{"compound": "rutile TiO2", "space_group": "P4_2/mnm", "system": "defect pair of a vacant O site and a Ga dopant on a Ti site, charge 0, spin 1/2, about C1 symmetry, nucleus: O with 3 Ti at 1.85 to 2.02 Å, 2.02 Å from the atom with the most spin", "method": "HSE", "remark": "the defect's images may have set the spin's place", "¹⁷O HFC principal value Aii (lowest in magnitude) [MHz]": 0.58, "¹⁷O principal hyperfine coupling constant (middle by magnitude) [MHz]": 8.15, "oxygen-17 hyperfine interaction tensor eigenvalue farthest from zero [MHz]": 10.9, "core-polarisation term of the isotropic ¹⁷O HFCC [MHz]": -1.50}
{"compound": "Ga1 N1", "system": "defect pair of a Mg dopant on a Ga site and a Cd dopant on a Ga site, charge -1, spin 1/2, about Cs symmetry, nucleus: Mg with 4 N at 2.02 to 2.05 Å, part of the defect, 2.05 Å from the atom with the most spin", "method": "DD-PBE0 on HSE06 geometries", "remark": "the isotropic part lacks core polarization", "A_iso(²⁵Mg) [MHz]": 3.71, "b(²⁵Mg) = (A∥ − a)/2 [MHz]": -0.55}
{"compound": "amorphous oxide of Ga and Zn in the atomic ratio 1:2", "system": "O atom (bonded to 1 Ga and 3 Zn; 2.79 Å from the defect) at interstitial H (charge -1; as H on metal; nearest metals Zn at 1.7 Å, Ga at 1.7 Å, Ga at 2.7 Å, Zn at 2.8 Å and Zn at 3.1 Å)", "method": "r²SCAN", "remark": "not checked against measurements; a learned potential made the glass; usually not the lowest form at this charge; without the cell's charged background, about 0.2 eV higher per unit of positive charge; with the core hole its sign may differ", "initial-state ΔBE(O 1s) vs. the O mean in the defect-free film [eV]": 0.37, "O 1s binding energy shift in the initial-state approximation, relative to the same atom without the defect [eV]": -0.20}
{"compound": "amorphous SiO2 with 4.1 OH per nm²", "system": "surface O atom (bonded to Si, and to Ge of the adsorbate; level with the adsorbate-free surface's top heavy atom; one of 2 alike) beside the adsorbed product of the step O-H* + O-GeCl3* → (O)2GeCl2* + HCl (earlier: GeCl4 binds at O-H and loses Cl as HCl), coverage 0.69 per nm²", "method": "PBEsol ΔSCF on r2SCAN+rVV10 geometries", "remark": "its lab check passed, but had no case like this; one small patch, and a learned potential made the glass; the surface is metastable, as it has a lower form; the product may have lower forms", "O 1s BE (vs. E_vac of the adsorbate-free surface, one-point calibration to experiment) [eV]": 538.11, "O 1s CLS relative to the substrate component [eV]": -0.06}